First-principles data

DFT (PBEsol) run on AgSn2Bi (P21/m) (remark: without LO-TO splitting) finished: highest zone-center phonon frequency = 124 cm⁻¹